Calculated properties

hexagonal Ga4Mg3Ge2 (P-62m) by DFT (r2SCAN) -> hyperbolic window width 0.00 eV, average imaginary part of the interband relative permittivity (800–2500 nm) 35